Simulation summary

1. HfTi2Ge3F18 (P-1): hybrid DFT (HSE06) computed band-gap energy 5.17 eV
2. Ga2TaSe5 (P1): r2SCAN+rVV10 cell volume per atom 24.0 Å³ per atom